formula	system	method	remark	shortest bond from adsorbate N to surface Ta [Å]
HNEt2 adsorbed on bare cubic TaN(100), distorted	intact molecule, surface coverage 0.65 nm^-2	vdW-DF2	the thin slab distorts; the surface is metastable, as it has a lower form	2.46